With PET-MAD-S 1.6 (machine-learned potential), we obtain for Rb4KAgTe2H2 [I4/mmm] (remark: doubtful: the cell and its end members may not have kept one structure) an energy of mixing from Rb2KTeH and Rb2AgTeH in the P4/mmm structure of -46.65 meV/atom.